beta-N$_4$Si$_3$ (space group P6$_3$/m), pair made of carbon substituting for silicon and oxygen substituting for nitrogen, charge 0, spin 1/2, on the N site with 3 Si at a mean 1.73 Å, about Cs symmetry, nucleus: N with 1 C at 1.46 Å and 2 Si at 1.76 to 1.78 Å, 1.46 Å from the atom with the most spin, mean of 2 alike by r²SCAN on HSE06 geometries (remark: the sign means little, as η is near 1) → quadrupole coupling eQVzz/h of ¹⁴N -3.53 MHz